Calculated properties

## KGdSeS (P2/m)
DFT-HSE06 results
vt (polycrystal): 2.401 km/s
Debye temperature (elastic): 259.8 K